| crystal | space group | method | remark | result |
|---|---|---|---|---|
| C7H11N3O2S | P-1, triclinic | hybrid DFT (HSE06) | - | calculated E_g^dir 4.33 eV; calculated SOC-corrected band gap 4.31 eV |
| CrCl3·6H2O | R-3c, rhombohedral | r2SCAN+U+rVV10 | - | calculated E_g^dir 3.87 eV |
| RaFe2(P2O7)2 | P-1, triclinic | hybrid DFT (HSE06) | - | calculated E_g^dir 4.13 eV; calculated SOC-corrected band gap 4.11 eV |
| NaMg2RuH7 | P63/mmc, hexagonal | hybrid DFT (HSE06) | - | calculated E_g^dir 4.53 eV; calculated SOC-corrected band gap 4.50 eV |
| RaPuO4(OH)·H2O | P-1 | DFT (r2SCAN) | - | calculated E_g^dir 2.22 eV; calculated SOC-corrected band gap 1.68 eV |
| Ba3Al(BO3)3 | R-3, rhombohedral | DFT (r2SCAN) | - | calculated E_g^dir 5.40 eV |
| Co(HSeO3)2·2H2O | P21/c | hybrid DFT (HSE06) | - | calculated E_g^dir 4.43 eV |
| Rb2CuMnSe4 | Fddd, orthorhombic | r2SCAN+rVV10 | - | calculated E_g^dir 0.27 eV |
| Rb2NdTbS4 | P2/m, monoclinic | hybrid DFT (HSE06) | 4f levels left out | calculated E_g^dir 3.12 eV |
| K3V2Br2F5 | I4/mmm, tetragonal | hybrid DFT (HSE06) | - | calculated E_g^dir 4.29 eV |
| BiTeSe | C2/m, monoclinic | GW (G0W0 from r2SCAN) | - | calculated E_g^dir 0.79 eV; quasiparticle residue at the top of the valence band 0.75; quasiparticle residue at the bottom of the conduction band 0.75 |
| RbBaAsI6 | P312, trigonal | r2SCAN+rVV10 | - | calculated E_g^dir 2.76 eV; calculated SOC-corrected band gap 2.50 eV |
| Sn2(PO4)2(SO4) | Cc, monoclinic | hybrid DFT (HSE06) | - | calculated E_g^dir 5.29 eV; calculated SOC-corrected band gap 5.29 eV; calculated minimum direct band gap with spin-orbit coupling 5.29 eV |
| BaAg2F6 | P-31m | hybrid DFT (HSE06) | - | calculated E_g^dir 1.26 eV |
| MnIn2Se2S2 | C2, monoclinic | hybrid DFT (HSE06) | - | calculated E_g^dir 2.30 eV |
| C7H4AgBrO3 | P21/c, monoclinic | hybrid DFT (HSE06) | - | calculated E_g^dir 3.64 eV; calculated SOC-corrected band gap 3.58 eV |